First-principles data

Task: estimate the HSE06 result for RbMgAsBr3Cl3 (space group P1).
Answer: ΔE_f -1.33 eV atom⁻¹

Q: What does PBEsol give for In2Ga5P3Bi4 (space group R3m)?
A: The ΔE_f is -0.03 eV atom⁻¹.

Task: estimate the PBEsol result for CdSnSTe (space group Pmm2).
Answer: ΔE_f -0.35 eV atom⁻¹

Task: estimate the PBEsol result for TiW2NbC2 (space group Pm).
Answer: ΔE_f -0.45 eV atom⁻¹